First-principles data

amorphous InGaZnO4, In atom (bonded to 6 O at 2.07 to 2.33 Å), defect-free, quenched sample 1; r2SCAN (remark: such values missed their lab check, which had only other elements; a learned potential made the glass); C_Q(¹¹⁵In) 282 MHz; EFG asymmetry parameter η 0.50